[HSE06] zinc-blende GaAs, nearest-neighbor Ga_As–C_As pair: binding energy (positive if they attract) (C_As(-1) + Ga_As(+1) + h⁺ → C_As–Ga_As(+1)) = 0.54 eV, binding energy (positive if they attract) (C_As(-1) + Ga_As(+1) → C_As–Ga_As(0)) = 0.39 eV, binding energy (positive if they attract) (C_As(-1) + Ga_As(0) → C_As–Ga_As(-1)) = 0.26 eV, binding energy (positive if they attract) (C_As(-1) + Ga_As(-1) → C_As–Ga_As(-2)) = -0.10 eV, binding energy (positive if they attract) (C_As(-1) + Ga_As(-2) → C_As–Ga_As(-3)) = -0.47 eV
[PBE0] β-Ga2O3 (C2/m, No. 12), nearest-neighbor S_O–Fe_Ga pair: binding energy (positive if they attract) (Fe_Ga(0) + S_O(+2) → Fe_Ga–S_O(+2)) = 0.07 eV, binding energy (positive if they attract) (Fe_Ga(0) + S_O(0) → Fe_Ga–S_O(0)) = 0.00 eV, binding energy (positive if they attract) (Fe_Ga(-1) + S_O(0) → Fe_Ga–S_O(-1)) = 0.18 eV
[HSE06] hexagonal GeO2, nearest-neighbor F_O–Al_Ge pair: binding energy (positive if they attract) (Fermi level at the host's own trapped hole's level) = 0.16 eV, binding energy (positive if they attract) (Fermi level at mid-gap) = 1.53 eV, binding energy (positive if they attract) (between neutral defects) = 4.77 eV
[HSE06] m-ZrO2, nearest-neighbor F_i–Nb_Zr pair (remark: Nb_Zr–F_i can rearrange into a lower defect; F_i can rearrange into a lower defect): binding energy (positive if they attract) (Fermi level at mid-gap) = 0.28 eV, binding energy (positive if they attract) (Fermi level at the conduction band's bottom) = -0.01 eV
[r²SCAN] monoclinic HfO2 (P2_1/c, No. 14), nearest-neighbor F_i–Nb_Hf pair (remark: Nb_Hf–F_i can rearrange into a lower defect; F_i can rearrange into a lower defect): binding energy (positive if they attract) (Nb_Hf(+1) + F_i(-1) → Nb_Hf–F_i(0)) = 0.30 eV, binding energy (positive if they attract) (Nb_Hf(0) + F_i(-1) → Nb_Hf–F_i(-1)) = 0.14 eV, binding energy (positive if they attract) (Nb_Hf(-1) + F_i(-1) → Nb_Hf–F_i(-2)) = -0.01 eV
[PBE0] wurtzite AlN (P63mc), C on N's site next to interstitial H: binding energy (positive if they attract) (C_N(0) + H_i(+1) → C_N–H_i(+1)) = 0.85 eV, binding energy (positive if they attract) (C_N(-1) + H_i(+1) → C_N–H_i(0)) = 2.05 eV, binding energy (positive if they attract) (C_N(-1) + H_i(-1) → C_N–H_i(-2)) = -0.46 eV
[PBE0] α-quartz SiO2, nearest-neighbor Na_i–C_Si pair (remark: the host may rearrange around C_Si–Na_i(-1); C_Si–Na_i can rearrange into a lower defect; the host may rearrange around Na_i(-1)): binding energy (positive if they attract) (C_Si(0) + Na_i(-1) → C_Si–Na_i(-1)) = 1.96 eV
[HSE06] bixbyite In2O3 (Ia-3, No. 206), nearest-neighbor V_O–C_O pair: binding energy (positive if they attract) (C_O(+2) + v_O(+1) + 3 e⁻ → C_O–v_O(0)) = 1.59 eV
[r²SCAN] α-Al2O3 (R-3c), Ti on Al's site next to Y on Al's site: binding energy (positive if they attract) (Ti_Al(+1) + Y_Al(+1) → Ti_Al–Y_Al(+2)) = -0.14 eV, binding energy (positive if they attract) (Ti_Al(+1) + Y_Al(0) → Ti_Al–Y_Al(+1)) = 0.21 eV, binding energy (positive if they attract) (Ti_Al(0) + Y_Al(0) → Ti_Al–Y_Al(0)) = 0.09 eV, binding energy (positive if they attract) (Ti_Al(-1) + Y_Al(0) → Ti_Al–Y_Al(-1)) = 0.35 eV
[r²SCAN] indium gallium zinc oxide InGaZnO4 (P2/m, No. 10), nearest-neighbor F_i–F_i pair, compositionally ordered alloy (remark: F_i can rearrange into a lower defect): binding energy (positive if they attract) (F_i(0) + F_i(0) → F_i–F_i(0)) = 1.92 eV, binding energy (positive if they attract) (F_i(-1) + F_i(-1) → F_i–F_i(-2)) = 0.47 eV
[PBE0] hafnium zirconium oxide HfZrO4 (Pc, No. 7), nearest-neighbor Sr_Hf–Mg_Hf pair, compositionally ordered alloy: binding energy (positive if they attract) (Mg_Hf(-2) + Sr_Hf(-2) → Mg_Hf–Sr_Hf(-4)) = -0.46 eV
[r²SCAN] beta-Si3N4, nearest-neighbor O_i–H_i pair (remark: the host may rearrange around O_i(-2)): binding energy (positive if they attract) (H_i(-1) + O_i(-2) → H_i–O_i(-3)) = -0.78 eV
[r²SCAN] wurtzite ZnO, nearest-neighbor V_O–Al_Zn pair: binding energy (positive if they attract) (Al_Zn(+1) + v_O(+2) → Al_Zn–v_O(+3)) = -1.10 eV, binding energy (positive if they attract) (Al_Zn(+1) + v_O(0) → Al_Zn–v_O(+1)) = -1.04 eV
[HSE06] rutile SnO2 (P4_2/mnm, No. 136), nearest-neighbor V_O–Ga_Sn pair: binding energy (positive if they attract) (Fermi level at the valence band's top) = 0.54 eV, binding energy (positive if they attract) (Fermi level at mid-gap) = 1.49 eV, binding energy (positive if they attract) (Fermi level at the conduction band's bottom) = 0.69 eV, binding energy (positive if they attract) (between neutral defects) = 2.84 eV
[HSE06] c-Si, nearest-neighbor F_i–C_Si pair: binding energy (positive if they attract) (C_Si(0) + F_i(+1) → C_Si–F_i(+1)) = 0.42 eV, binding energy (positive if they attract) (C_Si(0) + F_i(-1) → C_Si–F_i(-1)) = 0.31 eV
[HSE06] diamond-cubic Ge (Fd-3m, No. 227), nearest-neighbor V_Ge–Si_Ge pair: binding energy (positive if they attract) (Fermi level at the valence band's top) = -0.21 eV, binding energy (positive if they attract) (Fermi level at mid-gap) = -0.26 eV, binding energy (positive if they attract) (Fermi level at the conduction band's bottom) = -0.27 eV, binding energy (positive if they attract) (between neutral defects) = -0.21 eV
[HSE06] 3C-SiC (F-43m, No. 216), nearest-neighbor V_C–Al_Si pair (remark: Al_Si(0) may not be converged): binding energy (positive if they attract) (Fermi level at the valence band's top) = 1.37 eV, binding energy (positive if they attract) (between neutral defects) = 2.85 eV
[HSE06] A-type La2O3, nearest-neighbor Zr_La–Ge_La pair (remark: Ge_La–Zr_La(0) has rearranged away from the named sites; the host may rearrange around Ge_La–Zr_La(0)): binding energy (positive if they attract) (Ge_La(-1) + Zr_La(+1) → Ge_La–Zr_La(0)) = 0.53 eV
[HSE06] c-BN, nearest-neighbor S_N–C_B pair (remark: C_B–S_N(0) can rearrange into a lower defect; C_B–S_N can rearrange into a lower defect): binding energy (positive if they attract) (C_B(-1) + S_N(+1) → C_B–S_N(0)) = 1.54 eV
[r²SCAN] cubic GaSb, nearest-neighbor Zn_Ga–Te_Sb pair: binding energy (positive if they attract) (Te_Sb(+1) + Zn_Ga(-1) → Te_Sb–Zn_Ga(0)) = 0.41 eV
[r²SCAN] cubic BAs (F-43m, No. 216), nearest-neighbor V_B–V_As pair (remark: v_As–v_B(-2) can rearrange into a lower defect; v_As–v_B can rearrange into a lower defect; v_As(-1) can rearrange into a lower defect): binding energy (positive if they attract) (v_As(-1) + v_B(-1) → v_As–v_B(-2)) = 2.28 eV
[PBE0] bromellite (BeO), nearest-neighbor F_O–B_Be pair (remark: B_Be–F_O can rearrange into a lower defect): binding energy (positive if they attract) (B_Be(+1) + F_O(+1) → B_Be–F_O(+2)) = -0.98 eV, binding energy (positive if they attract) (B_Be(-1) + F_O(+1) → B_Be–F_O(0)) = 1.77 eV, binding energy (positive if they attract) (B_Be(-1) + F_O(0) → B_Be–F_O(-1)) = 2.33 eV, binding energy (positive if they attract) (B_Be(-1) + F_O(-1) → B_Be–F_O(-2)) = 2.00 eV
[r²SCAN] HfSiO4 (I4_1/amd, No. 141), nearest-neighbor H_i–P_Si pair: binding energy (positive if they attract) (P_Si(+1) + H_i(+1) → P_Si–H_i(+2)) = -0.37 eV, binding energy (positive if they attract) (P_Si(+1) + H_i(-1) → P_Si–H_i(0)) = 0.64 eV, binding energy (positive if they attract) (P_Si(-1) + H_i(-1) → P_Si–H_i(-2)) = 0.14 eV
[HSE06] zinc-blende AlAs (F-43m, No. 216), nearest-neighbor O_As–O_As pair (remark: the host may rearrange around O_As–O_As(-2)): binding energy (positive if they attract) (O_As(-1) + O_As(-1) → O_As–O_As(-2)) = 0.45 eV